Calculated properties

When an In atom (bonded to 5 O; 3.55 Å from the defect) at an O vacancy holding two H (charge +2; as one H on metal and a hydroxyl; the missing O was bonded to 1 In, 1 Ga and 2 Zn; nearest metals Ga at 1.8 Å, In at 2.1 Å, Zn at 2.4 Å, Zn at 2.5 Å and In at 3.5 Å) in amorphous InGaZnO₄ generated with a cooling rate of 270 K/ps is calculated with HSE06 on r2SCAN geometries (remark: such values missed their lab check, which had only other elements; a learned potential made the glass), the quadrupole coupling C_Q of ¹¹⁵In is 133 MHz.